First-principles data

* Sr2Ag2In (C2/c, No. 15): DFT (PBEsol) atomic volume 27.3 Å3/atom
* Cs2NaTiBr6 (Fm-3m): PET-OMat-S (machine-learned potential) wavenumber of the lowest-lying optical phonon at the Brillouin zone centre (negative if imaginary) 13.78 cm^-1
* Ca2AgPdZn (C2/c, No. 15): HSE06 hybrid DFT E_f -0.51 eV atom⁻¹
* LuHOS (P21/m, No. 11): LAK (remark: doubtful: it includes the strain energy of another functional's geometry) E_f -2.26 eV atom⁻¹